Computed values

Crystal; Case; Functional; Remark; XPS chemical shift of Al 2p3/2 from the substrate component [eV]
amorphous Al2O3 with 7.2 OH per nm²; "surface Al atom (bonded to 5 O, and to I of the adsorbate; 2.0 Å below the adsorbate-free surface's top heavy atom) beside intact adsorbed HfI4, coverage 0.90 per nm²"; PBEsol ΔSCF on r2SCAN+rVV10 geometries; "its lab check passed, but had no case like this; one small patch, and a learned potential made the glass; the surface is metastable, as it has a lower form; a bond of the surface opens"; 0.35